Calculated properties

(CH3)3CNH2* → CH3C(CH2)(CH3)NH2* + H* on Ru(0001) with 2.9 trimethylenemethane units per nm² preadsorbed, 1.02 nm² cell, tmm: trimethylenemethane by RPBE//rev-vdW-DF2 (remark: it binds differently on the clean surface) => TS energy shift, covered minus clean surface, gas-referenced 2.39 eV